DFT results

* BaZnOTe (No. 186): DD-r²SCANH+SOC theoretical band gap 3.29 eV
* VNbCN (No. 129): HSE theoretical band gap 0.00 eV
* NbPtAl2 (No. 123), uniaxial [001] strain of +1.5%: HISS theoretical band gap 0.00 eV
* Sr2AuGe (No. 38), in the Sr2IrGe lattice: OFR2 theoretical band gap 0.00 eV
* TaNbAs2P2 (No. 1): GAM theoretical band gap 0.00 eV
* Cu6ZnAl (No. 187): r²SCAN theoretical band gap 0.00 eV
* CsYTeSe (No. 160): HSEsol theoretical band gap 2.08 eV
* Ca4SnGeP4 (Cm): HSEsol theoretical band gap 0.71 eV